DFT results

Compound	System	Functional	Remark	Result
m-HfO2	calcium–hydrogen complex (Ca_Hf–H_i), defect charge of -1	r2SCAN meta-GGA	-	Bader charge on a single O atom at 1.4 Å from the defect centre -1.36 e; Bader charge on a single O atom at 1.7 Å from the defect centre -1.31 e; Bader charge on a single O atom at 2.4 Å from the defect centre -1.29 e; Bader charge on a single O atom at 2.6 Å from the defect centre -1.35 e; Bader charge on a single O atom at 2.7 Å from the defect centre -1.34 e; Bader charge on a single Hf atom at 3.0 Å from the defect centre 2.63 e
La2O3(0001) (hexagonal phase, clean surface)	O atom (in OH; bonded to H, and to 3 La of the surface; donating an H bond to O) of reacted H2O2 (split into 2 × OH (on La)), θ = 0.83 nm⁻²	r2SCAN on r2SCAN+rVV10 geometries	other products may be lower; a little less sure, as it converged slowly	Bader charge of O with the core hole (hole charge included) -0.84 e; Bader electron gain ΔN of the adsorbate in response to core ionization (overestimates the transferred charge) 0.28
pristine (110) facet of rutile-type TiO2	surface O atom (bonded to H and 2 Ti; level with the adsorbate-free surface's top heavy atom) beside reacted acetylacetone (enol) (split into C5H7O2 (on Ti) and H (on O)), θ = 0.87 nm⁻²	r2SCAN on r2SCAN+rVV10 geometries	other products may be lower	Bader charge on O in the ground state -1.25 e; Bader charge of O with the core hole (hole charge included) -0.83 e
SiO2(10-10) (α-quartz) hydroxylated with 7.6 vicinal silanols per nm²	surface O atom (bonded to H and Si, and to Al of the adsorbate; donating an H bond to O; level with the adsorbate-free surface's top heavy atom) beside intact adsorbed AlMe2Cl, θ = 0.76 nm⁻²	r2SCAN on r2SCAN+rVV10 geometries	-	Bader charge on O in the ground state -1.58 e; Bader charge of O with the core hole (hole charge included) -0.93 e